Compound  Symmetry  System  Method  Remark  Result  measured
ZrS2  P2_1/m, No. 11  -  r2SCAN  -  cell volume per atom 21 Å3/atom  -
stannite Cu2MnSnSe4  I-42m  +1% biaxial strain in the (001) plane  CHGNet 0.3.0 (machine-learned potential)  -  wavenumber of the lowest-lying optical phonon at the Brillouin zone centre (negative if imaginary) 26.74 cm-1  -
ordered GaAs0.5Sb0.5  P3m1, No. 156  -  LDA  -  cell volume per atom 25 Å3/atom  -
Rh2CuAl  I4/mmm, No. 139  same cell size and shape as Pt2CuAl  r2SCAN  without LO-TO splitting  highest-frequency Γ mode without LO–TO splitting 266 cm-1  -
Cs4Au2HCl  P2/m, No. 10  -  PBEsol  -  calculated electronic band gap 1.9 eV  -
TiRuCuSn  I-4m2, No. 119  -  OFR2  -  enthalpy of formation -0.3 eV per atom  -
Sc2Ni2Ga  Immm, No. 71  -  r2SCAN  without LO-TO splitting  highest-frequency Γ mode without LO–TO splitting 264 cm-1  -
KCO3  R-3c  -  r2SCAN  -  reflectivity at 589 nm 41.75 %; RI at 589 nm 0.360; extinction coefficient k at 589 nm 0.790; RI at 193 nm 1.434; extinction coefficient k at 193 nm 0.001  KCO3 (P21/c): refractive index 1.506 (single crystal, greatest principal value, immersion)
Na2TiTeO6  R3, No. 146  under biaxial strain of -0.8% in the (0001) plane  MACE-MPA-0 (machine-learned potential)  without LO-TO splitting  highest-frequency Γ mode without LO–TO splitting 668 cm-1  -
YScGe  P4/nmm, No. 129  -  PBEsol  -  elastic modulus C33 182.1 GPa; elastic modulus C44 50.05 GPa; isotropically averaged Drude plasma energy 2.390 eV; ab-plane unscreened plasma frequency 2.396 eV; ħω_p,c 2.377 eV; ⟨ρλ⟩ (orientational average) 20.54 10⁻¹⁶ Ω m²  -
SiC  P-6m2, No. 187  uniaxially strained by -1% along [0001]  r²SCAN+rVV10  -  calculated minimum direct band gap 2.214 eV  unstrained SiC (cubic, F-43m): smallest direct gap 6.0 eV (300 K)
TiNiCuAl  F-43m, No. 216  at 8 GPa  HSE06  -  calculated electronic band gap 0.0 eV  -
NbMoSi2C4  P3m1, No. 156  at 4 GPa  HSE06  -  calculated electronic band gap 0.0 eV  -
Co2SbAsS2  P2_1, No. 4  uniaxially strained by +2% along [001]  PET-OMat-S+D3(BJ) (machine-learned potential)  -  energy relative to the unstrained structure 4.886 meV/atom; uniaxial stress (tension positive) 5.167 GPa  -
CaMgAu2Al  I-4m2  -  BEEF-vdW  -  wavenumber of the lowest-lying optical phonon at the Brillouin zone centre (negative if imaginary) 57.82 cm-1  -
Pt2Al3  P-3m1, No. 164  -  SCAN  -  density of states within about 0.2 eV of the Fermi energy 0.167 states/eV per atom  -
Ba2SrSc  P4mm, No. 99  -  r²SCAN+SOC  -  density of states within about 0.2 eV of the Fermi energy 1.465 states/eV per atom  -
InGaS3  P6_3/mmc, No. 194  -  r²SCAN+D3(BJ)  -  cell volume per atom 21 Å3/atom  -
BaAgF6  R-3m  -  PET-MAD-S 1.6 (machine-learned potential)  -  cell volume per atom 15 Å3/atom  -
Hf3ZrCN3  Pmm2  -  optB88-vdW  -  enthalpy of formation -1.8 eV per atom  -
LaSeS  Cm, No. 8  -  PBEsol  -  average electronic part of the relative permittivity 7.103; isotropically averaged refractive index n(λ → ∞) 2.665  -
ordered Cs0.5Rb0.5Li2As0.5P0.5  Pmm2, No. 25  -  PBEsol+D3(BJ)  -  effective mass of electrons 0.26 m_e  -
AgCu  Pm-3m, No. 221  -  vdW-DF3-opt2  -  density of states within about 0.2 eV of the Fermi energy 0.310 states/eV per atom  -
AlBN2  R3m, No. 160  at 15 GPa  LDA  -  calculated electronic band gap 2.8 eV  -